First-principles data

adsorbed HCOOH → adsorbed CHOH + adsorbed O on Ir(111) bearing 2.5 Me-amd ligands per nm², 1.61 nm² cell, Me-amd: N,N'-dimethylacetamidinate
functional: harmonic transition-state theory on RPBE//rev-vdW-DF2
log10 of the forward rate constant in s⁻¹ (200 °C): -7.7
log10 of the forward rate constant in s⁻¹ (300 °C): -4.5
log10 of the forward rate constant in s⁻¹ (400 °C): -2.3
log10 of the backward rate constant in s⁻¹ (300 °C, per site at unit coverages): 5.3

MoF6* → MoF5* + F* on Mo(321) already carrying 5.4 × 10¹⁴ Al adatoms/cm², periodic surface cell of 1.11 square nanometres
functional: harmonic transition-state theory on rev-vdW-DF2
remark: this method missed its lab check on clean surfaces' barriers; may be too fast, as any rise to the separated fragments isn't counted
log10 of the forward rate constant in s⁻¹ (200 °C): 12.7
log10 of the forward rate constant in s⁻¹ (300 °C): 12.7
log10 of the forward rate constant in s⁻¹ (400 °C): 12.7
log10 of the reaction probability per collision from the gas (300 °C): 0.0

reaction NiCp(NO)* → Ni(NO)* + (Cp)* on Al-terminated Ni2Al3(10-11)
functional: harmonic transition-state theory on optB88-vdW//rev-vdW-DF2
remark: the same calculation in rev-vdW-DF2 missed its lab check on barriers; it probably has a faster way to split; no saddle, and the path may rise further
log10 of the forward rate constant in s⁻¹ (200 °C): 10.1
log10 of the forward rate constant in s⁻¹ (300 °C): 10.6
log10 of the forward rate constant in s⁻¹ (400 °C): 11.0
log10 of the reaction probability per collision from the gas (300 °C): 0.0

the reaction H2O* + O* → 2 OH* on Ru(10-15) precovered with 8.9 O per nm², 1.35 nm² cell
functional: harmonic transition-state theory on optB88-vdW//rev-vdW-DF2
remark: the same calculation in rev-vdW-DF2 missed its lab check on clean surfaces' barriers; the layer rearranges into a higher form than its reference, and a lower one may exist; the search may have missed a lower arrangement of the layer
log10 of the forward rate constant in s⁻¹ (200 °C, per site at unit coverages): 9.3
log10 of the forward rate constant in s⁻¹ (300 °C, per site at unit coverages): 9.9
log10 of the forward rate constant in s⁻¹ (400 °C, per site at unit coverages): 10.3
log10 of the backward rate constant in s⁻¹ (300 °C, per site at unit coverages): 8.8

elementary step Al(C2H5)2F* → Al(C2H5)F* + C2H5* on the Al-terminated D0₂₃-ZrAl3(110) slab
functional: harmonic transition-state theory on rev-vdW-DF2
remark: this method missed its lab check on barriers
log10 of the forward rate constant in s⁻¹ (200 °C): 12.5
log10 of the forward rate constant in s⁻¹ (300 °C): 12.5
log10 of the forward rate constant in s⁻¹ (400 °C): 12.5
log10 of the backward rate constant in s⁻¹ (300 °C, per site at unit coverages): 11.1
log10 of the reaction probability per collision from the gas (300 °C): 0.0

surface reaction CH3CHCH2_ads → CH3CHCH_ads + H_ads on single-crystal Rh(100)
functional: harmonic transition-state theory on r²SCAN+rVV10//rev-vdW-DF2
remark: the same calculation in rev-vdW-DF2 missed its lab check on barriers
log10 of the forward rate constant in s⁻¹ (200 °C): 11.2
log10 of the forward rate constant in s⁻¹ (300 °C): 11.5
log10 of the forward rate constant in s⁻¹ (400 °C): 11.7
log10 of the backward rate constant in s⁻¹ (300 °C, per site at unit coverages): 8.0
log10 of the reaction probability per collision from the gas (300 °C): 0.0

CH3CCHC(CH2)O* → CH2CCHC(CH2)O* + H* on the Al-terminated NiAl(100) surface
functional: harmonic transition-state theory on rev-vdW-DF2
remark: this method missed its lab check on barriers
log10 of the forward rate constant in s⁻¹ (200 °C): 7.3
log10 of the forward rate constant in s⁻¹ (300 °C): 8.3
log10 of the forward rate constant in s⁻¹ (400 °C): 9.0
log10 of the backward rate constant in s⁻¹ (300 °C, per site at unit coverages): 3.8

CH3CH2CH2CH* dissociation to CH3CH2CH2C* + H* over the hexagonal MoSi2(10-11) surface with Si termination
functional: harmonic transition-state theory on RPBE//rev-vdW-DF2
log10 of the forward rate constant in s⁻¹ (200 °C): 2.9
log10 of the forward rate constant in s⁻¹ (300 °C): 4.6
log10 of the forward rate constant in s⁻¹ (400 °C): 5.9
log10 of the backward rate constant in s⁻¹ (300 °C, per site at unit coverages): 8.1

surface reaction Al(acac)(CH3)2(ads) → Al(CH3)2(ads) + acac(ads) on RuAl(110) with Al/Ru termination, acac: acetylacetonate
functional: harmonic transition-state theory on rev-vdW-DF2
remark: this method missed its lab check on barriers
log10 of the forward rate constant in s⁻¹ (200 °C): -0.8
log10 of the forward rate constant in s⁻¹ (300 °C): 1.7
log10 of the forward rate constant in s⁻¹ (400 °C): 3.5
log10 of the backward rate constant in s⁻¹ (300 °C, per site at unit coverages): 6.4
log10 of the reaction probability per collision from the gas (300 °C): 0.0

the reaction CH3CH2CH2C* → CH3CH2CHC* + H* on Co/Si-terminated CoSi2(110)
functional: harmonic transition-state theory on RPBE//rev-vdW-DF2
log10 of the forward rate constant in s⁻¹ (200 °C): 2.9
log10 of the forward rate constant in s⁻¹ (300 °C): 4.6
log10 of the forward rate constant in s⁻¹ (400 °C): 5.8
log10 of the backward rate constant in s⁻¹ (300 °C, per site at unit coverages): 6.5

the reaction Ta(CH3OH)(CH3O)2(NH2)* → Ta(CH3O)2(NH2)* + CH3OH* on N-terminated ε-TaN(10-11)
functional: harmonic transition-state theory on optB88-vdW//rev-vdW-DF2
remark: the same calculation in rev-vdW-DF2 missed its lab check on barriers
log10 of the forward rate constant in s⁻¹ (200 °C): 12.0
log10 of the forward rate constant in s⁻¹ (300 °C): 12.6
log10 of the forward rate constant in s⁻¹ (400 °C): 13.1
log10 of the backward rate constant in s⁻¹ (300 °C, per site at unit coverages): 5.7

reaction Ni(iPr-amd)2* → Ni(iPr-amd)* + iPr-amd* on Ni/Si-terminated NiSi(111) precovered with 0.6 iPr-amd per nm², 1.54 nm² cell, iPr-amd: N,N'-diisopropylacetamidinate
functional: harmonic transition-state theory on rev-vdW-DF2
remark: this method missed its lab check on clean surfaces' barriers; the surface itself rearranges; the layer rearranges into a higher form than its reference, and a lower one may exist; DFT didn't follow the whole path; may be too fast, as any rise to the separated fragments isn't counted
log10 of the forward rate constant in s⁻¹ (200 °C): 0.6
log10 of the forward rate constant in s⁻¹ (300 °C): 2.8
log10 of the forward rate constant in s⁻¹ (400 °C): 4.4
log10 of the reaction probability per collision from the gas (300 °C, if the layer doesn't block it): -0.1